Calculated properties

formula	symmetry	method	remark	highest-frequency Γ mode without LO–TO splitting [1/cm]
TaPt	Pmma, no. 51	DFT-r2SCAN	without LO-TO splitting	176